Calculated properties

At the HSE06 level, interstitial Cu in Al8SbAs7 in F-43m (an ordered alloy, with the pure elements as reservoirs) (remark: a lower state may be missing; not checked against measurements) shows a defect formation enthalpy with the Fermi energy at midgap of 1.00 eV, a most stable charge state with the Fermi level at midgap of 1 e and a defect formation energy at the valence band maximum (q = +1) of 0.17 eV.